Computed values

| Formula | Symmetry | Case | Functional | Energy of substitution [eV] |
|---|---|---|---|---|
| intermetallic Yb$_{5}$Cu$_{2}$Cd | Fmmm, orthorhombic | $\mathrm{Ta_{Yb}}$ (3-fold site), 1 in 20 | SevenNet-l3i5 (machine-learned potential) | 2.50 |